## orthorhombic Hf$_{2}$PdPt (space group Pmn2$_{1}$, orthorhombic)
r²SCAN results
real dielectric function ε$_{1}$(633 nm): 2.3
imaginary part of the dielectric function at 633 nm: 19

## tetragonal AuGe$_{4}$Ir$_{3}$La$_{2}$ (space group P-4m2, tetragonal)
r²SCAN results
La 5d PDOS per atom integrated over occupied states: 2.2
band center ε_5d − E$_{F}$ of occupied La states: -2.78 eV
La 4f PDOS per atom integrated over occupied states: 0.2
band center ε_4f − E$_{F}$ of occupied La states: -1.97 eV
Ir 5d PDOS per atom integrated over occupied states: 8.1
band center ε_5d − E$_{F}$ of occupied Ir states: -2.77 eV

## orthorhombic PRuZr (space group Pnma, orthorhombic)
r²SCAN results
worst-axis ρ$_{0λ}$: 22.5 ×10⁻¹⁶ Ω m²

## Mg3HfIr4 (space group P4/mmm)
r²SCAN results
avg. Bader charge (Mg): 1.62 e
avg. Bader charge (Hf): 1.80 e
avg. Bader charge (Ir): -1.66 e

## CaRu2SiP (space group I4mm)
r²SCAN results
bare intraband plasma frequency ħω_p: 4.00 eV
lowest bare plasma energy over all polarisations: 3.91 eV
ħω of the lowest plasmon: 20.13 eV
percentage of solar radiation absorbed by an opaque slab: 52 %
luminous transmittance of a 10 nm thick film: 28 %
spectral width of the hyperbolic regime: 0.00 eV

## Ti2ZnAl (space group P4/mmm)
r²SCAN results
bulk elastic modulus: 113 GPa

## orthorhombic Fe$_{3}$IrRh (space group Cmcm, orthorhombic)
r²SCAN results
avg. Bader charge (Fe): 0.52 e
avg. Bader charge (Rh): -0.53 e
avg. Bader charge (Ir): -1.03 e

## tetragonal Ba$_{3}$Cl$_{2}$In$_{2}$O$_{5}$ (space group I4/mmm, tetragonal)
r²SCAN results
splitting of the top two valence bands: 0.00 eV

## orthorhombic Nb$_{14}$RhTa (space group Cmmm, orthorhombic)
r²SCAN results
450 nm reflectance: 57 %
550 nm reflectance: 61 %
633 nm reflectance: 64 %
650 nm reflectance: 64 %

## LaCeS2F2 (space group P4mm)
r²SCAN results
valence band edge splitting ΔE$_{v}$ between spin channels: 1.46 eV
CBM offset between the two spin channels: 0.11 eV

## tetragonal As$_{3}$La$_{2}$Rh$_{4}$Ti (space group P-4m2, tetragonal)
r²SCAN results
nearest-neighbour bond length d(Rh–As): 2.48 angstrom
nearest-neighbour bond length d(Ti–Rh): 2.52 angstrom
nearest-neighbour bond length d(La–As): 3.16 angstrom

## monoclinic C$_{8}$H$_{7}$ClN$_{2}$ (space group C2/c, monoclinic)
r2SCAN+rVV10 results
b-axis hole effective mass: 1.9 m₀
hole effective mass at 3° from the a axis: 15 m₀
hole eff. mass (3° from ab-plane normal): 36 m₀